Calculated properties

Within r2SCAN+D3(BJ), K₃Lu₃Se₂S₄ (space group C2/m) is found to have a formation energy of -2.12 eV per atom.